Computed values

We ran GGA-PBE on YTaO4 (P-4m2) (at 4 GPa) and found that its volume change is -2.300 %.

When GeSi₅ (P3m1, trigonal) (at 3 GPa) is calculated with GGA-PBEsol, the volume change is -3.070 %.

When SrAl2PbO6 (P4/mmm) (at 3 GPa) is calculated with r²SCAN, the volume change is -1.780 %.

When MgGePBi (R3m, rhombohedral) (at 8 GPa) is calculated with GGA-PBE, the volume change is -13.54 %.

When YH₂F (P4/mmm, tetragonal) (at 3 GPa) is calculated with GGA-PBEsol, the volume change is -5.933 %.

We ran rev-vdW-DF2 on ZnSnSSe (P6̄m2, hexagonal) (at 2 GPa) and found that its volume change is -9.221 %.

We ran GGA-PBE on K2AuAlI6 (P4/mmm) (at 2 GPa) and found that its volume change is -7.816 %.

When Cs₂FI (R3̄m, rhombohedral) (at 4.5 GPa) is calculated with GGA-PBE, the volume change is -19.36 %.

We ran rVV10 on Ge2VBiS5 (P3m1) (at 1.5 GPa) and found that its volume change is -2.905 %.

When Al₂NP (P3m1, trigonal) (at 6 GPa) is calculated with DFT-LDA, the volume change is -4.447 %.

When Mo₂WHfN₄ (P3m1, trigonal) (at 10 GPa) is calculated with r²SCAN, the volume change is -2.736 %.

We ran r²SCAN on IrCu2Al (R3m) (at 7.5 GPa) and found that its volume change is -3.444 %.

When AuAgBr₂ (P3m1, trigonal) (at 1.5 GPa) is calculated with PBE+D3(BJ), the volume change is -5.533 %.

When ScNbO4 (P-4m2) (at 10 GPa) is calculated with GGA-PBEsol, the volume change is -4.671 %.

When InScAl2N4 (P3m1) (at 3 GPa) is calculated with GGA-PBE, the volume change is -1.853 %.

When B82 InNi₂ (at 16 GPa) is calculated with GGA-PBE, the volume change is -9.036 %.

When D022 VNi3 (I4/mmm) (at 4.5 GPa) is calculated with GGA-PBEsol, the volume change is -1.776 %.

We ran GGA-PBEsol on Cs2AgGaCl6 (P4/mmm) (at 3 GPa) and found that its volume change is -7.584 %.

We ran GGA-PBE on AlTiBi₂O₆ (P4/mmm, tetragonal) (at 6 GPa) and found that its volume change is -3.076 %.

When WTaAs₂Cl₂ (P6̄m2, hexagonal) (at 4 GPa) is calculated with PBE+D3(BJ), the volume change is -5.688 %.

We ran r²SCAN on Mg2TiGeO6 (R3) (at 5 GPa) and found that its volume change is -2.541 %.

We ran GGA-PBEsol on Rh₅B₄ (P6₃/mmc, hexagonal) (at 6 GPa) and found that its volume change is -2.058 %.

When Sn₇Si₅ (P3m1, trigonal) (at 0.5 GPa) is calculated with GGA-PBEsol, the volume change is -0.894 %.

We ran r²SCAN on zhangpeishanite (BaFCl) (at 2 GPa) and found that its volume change is -3.775 %.

When Cu₅Ir (R3̄m, rhombohedral) (at 1.5 GPa) is calculated with GGA-PBEsol, the volume change is -0.911 %.

We ran GGA-PBE on α-Si3N4 (P31c) (at 3 GPa) and found that its volume change is -1.325 %.

We ran rev-vdW-DF2 on WSbI (P6̄m2, hexagonal) (at 1.5 GPa) and found that its volume change is -2.788 %.

We ran GGA-PBE on Zr₂HfO₆ (I4/mmm, tetragonal) (at 1.5 GPa) and found that its volume change is -0.614 %.

When Sn₂CdMgO₆ (R3, rhombohedral) (at 9 GPa) is calculated with GGA-PBE, the volume change is -5.979 %.

We ran r2SCAN+rVV10 on SnSrBr₄ (P4/nmm, tetragonal) (at 2 GPa) and found that its volume change is -7.281 %.

When Ge₂ZrTiO₆ (P4/mmm, tetragonal) (at 8 GPa) is calculated with GGA-PBE, the volume change is -4.348 %.

When CaCu2O2 (I41/amd) (at 15 GPa) is calculated with GGA-PBE, the volume change is -14.17 %.